Computed values

yttrium zirconium arsenide (YZrAs2) (R-3m) was studied in HSE06, where its lowest optical phonon at the zone centre (negative if imaginary) equals 137.2 cm⁻¹.
Within MACE-MPA-0 (machine-learned potential), InBiTa2O8 (P-1) (+1.6% biaxial strain in the (001) plane) is found to have a lowest optical phonon at the zone centre (negative if imaginary) of 49.24 cm⁻¹.
BiAsSeTe2 (R-3m) was studied in rVV10, where its lowest optical phonon at the zone centre (negative if imaginary) equals 16.99 cm⁻¹.
CsRb2Br3 (P-3m1) was studied in LDA, where its lowest optical phonon at the zone centre (negative if imaginary) equals 49.66 cm⁻¹.